According to r2SCAN+rVV10, Ag3GeTe4 (I-42m) has an E_form of -0.04 eV/atom.

At the r2SCAN+U level, Li₂ZnW₂O₈ (P1̄) shows an E_form of -2.24 eV/atom.

At the r2SCAN+rVV10 level, MnGe₃S₈F₄₈ (C2/m) shows an E_form of -2.10 eV/atom.

According to r2SCAN meta-GGA, Ag₂CdSiTe₃Se (Cm) has an E_form of -0.27 eV/atom.

According to r2SCAN+U, La3SmFe4O12 (Pm) has an E_form of -2.84 eV/atom.

According to HSE06 hybrid DFT, Sr₂Hf₃O₈ (C2/m) has an E_form of -3.46 eV/atom.

According to r2SCAN meta-GGA, MnCo₂Ga₃ (P4/mmm) has an E_form of -0.17 eV/atom.

According to GGA-PBEsol, SrGe₇P₁₀ (P1) has an E_form of -0.12 eV/atom.

According to r2SCAN meta-GGA, Lu2RuSn2 (Pbam) has an E_form of -0.59 eV/atom.

At the r2SCAN meta-GGA level, Ti₃Cu₄Al₂ (Cmcm) shows an E_form of -0.32 eV/atom.

According to r2SCAN meta-GGA, Pd₂Zn (I4/mmm) has an E_form of -0.47 eV/atom.

At the r2SCAN meta-GGA level, NiPdAs (P6̄2m) shows an E_form of -0.31 eV/atom.

At the HSEsol level, Al₃₁Ge₁₆SbTe₁₆ (P2) shows an E_form of -0.23 eV/atom.

At the r2SCAN+rVV10 level, Pr2LuBi3 (P-3m1) shows an E_form of -1.11 eV/atom.

At the r2SCAN meta-GGA level, Ca₃Ag₂Zn₂P₄ (P3̄m1) shows an E_form of -0.82 eV/atom.

According to r2SCAN+rVV10, Ca₂ScO₃ (Immm) has an E_form of -3.20 eV/atom.

At the HSE06 hybrid DFT level, Al₁₅ZrW₈O₄₈ (P1) shows an E_form of -2.62 eV/atom.

At the r2SCAN meta-GGA level, Hf₄Co₂In₃Ga₂ (P2/m) shows an E_form of -0.39 eV/atom.

According to r2SCAN meta-GGA, Cr₃MnGa₂ (P4mm) has an E_form of -0.09 eV/atom.

According to r2SCAN meta-GGA, apatite-type Pb₅V₃O₁₂F has an E_form of -2.12 eV/atom.

As measured, CdO (Fm-3m) has a formation enthalpy of -62.35 kcal/mol (298 K). At the r2SCAN meta-GGA level, B2 CdO shows an E_form of -0.83 eV/atom.

At the r2SCAN meta-GGA level, Fe3Ni2 (P4/mmm) shows an E_form of -0.07 eV/atom.

According to r2SCAN meta-GGA, GdCo2Ni2B (Cmmm) has an E_form of -0.30 eV/atom.

According to HSE06 hybrid DFT, Ruddlesden-Popper Sr₃Cr₂O₇ has an E_form of -2.52 eV/atom.

At the r2SCAN meta-GGA level, Mn₃Ni (P4̄m2) shows an E_form of -0.12 eV/atom.

At the GGA-PBEsol level, Sc₃Al (P6₃/mmc) shows an E_form of -0.28 eV/atom.

According to r2SCAN+U, Co₈GaO₄(PO₄)₃F₄ (P1) has an E_form of -1.96 eV/atom.

According to r2SCAN meta-GGA, Ba₃Mg₄Ag₄ (Immm) has an E_form of -0.20 eV/atom.

According to r2SCAN+rVV10, TiPdCu2 (Pmmn) has an E_form of -0.31 eV/atom.

According to r2SCAN+rVV10, Li₃MgPt₂ (Pmm2) has an E_form of -0.54 eV/atom.

According to r2SCAN meta-GGA, Mo₃B (Cmcm) has an E_form of -0.18 eV/atom.

At the r2SCAN meta-GGA level, ScMn₂B₂ (I4/mmm) shows an E_form of -0.49 eV/atom.